Simulation summary

Formula  Space group  Method  Remark  Result  lab value
AuRb2AsS4  P2_1/m, #11  HSE06  -  calculated least direct gap 1.92 eV; calculated band gap with spin-orbit coupling 1.87 eV; calculated least direct gap with spin-orbit coupling 1.87 eV  -
Nd2NF3  C2/m  HSE06  4f levels left out  calculated least direct gap 4.28 eV  -
GeSi7  P-43m, #215  HSE06  -  calculated least direct gap 0.97 eV; calculated band gap with spin-orbit coupling 0.95 eV  -
CaYInCl6  P-31c  HSE06  -  calculated least direct gap 4.63 eV; calculated band gap with spin-orbit coupling 4.41 eV  -
NiMgBaH4  P2_13, #198  HSE06  -  calculated least direct gap 2.64 eV; calculated band gap with spin-orbit coupling 2.44 eV  -
AmCsSe2  R-3m, #166  HSE06  -  calculated least direct gap 1.66 eV  -
zinc-blende beryllium telluride  -  HSE06  -  calculated least direct gap 4.48 eV; calculated band gap with spin-orbit coupling 2.38 eV; calculated least direct gap with spin-orbit coupling 4.12 eV  smallest direct gap = 4.2 eV, band gap = 2.8 eV (zinc blende, 300 K, indirect, optical reflection)
manganese borohydride  I4_1/acd, #142  HSE06  -  calculated least direct gap 5.35 eV  -
ZnSrF5  C2/c, #15  HSE06  -  calculated least direct gap 1.42 eV  -
ScNbIr2Sb2  Pmn21  r2SCAN  -  calculated least direct gap 1.01 eV; calculated band gap with spin-orbit coupling 0.54 eV  -
K2OsO6H4  I4/mmm, #139  HSE06  -  calculated least direct gap 1.79 eV; calculated band gap with spin-orbit coupling 1.87 eV; calculated least direct gap with spin-orbit coupling 1.97 eV  -
AuAsS4  P-1, #2  HSE06  -  calculated least direct gap 2.20 eV; calculated band gap with spin-orbit coupling 1.96 eV; calculated least direct gap with spin-orbit coupling 2.22 eV  -